Calculated properties

When ordered WS₀.₈Se₀.₄Te₀.₈ [Cm, no. 8] is calculated with PET-OMat-S+D3(BJ) (machine-learned potential), the Hill-averaged shear modulus G_H is 33.73 GPa, the Hill-averaged Young's modulus is 83.46 GPa and the Poisson's ratio (Voigt–Reuss–Hill average) is 0.237. We ran DFT-LDA on silicon and found that its Hill-averaged shear modulus G_H is 65.30 GPa, its Hill-averaged Young's modulus is 159.9 GPa, its elastic stiffness coefficient c11 is 163.2 GPa, its elastic stiffness coefficient c12 is 63.46 GPa, its elastic stiffness coefficient c44 is 78.21 GPa and its Poisson's ratio (Voigt–Reuss–Hill average) is 0.224. In experiments on it, the shear modulus is 68.1 GPa (treated as isotropic solid), the Young's modulus is 160 GPa (300 K, nominal value), the C11 is 165.8 GPa (cubic, 298 K), the C12 is 63.9 GPa (diamond, single crystal, pure), the C44 is 79.6 GPa (diamond, single crystal, pure) and the Poisson's ratio is 0.22 (298 K).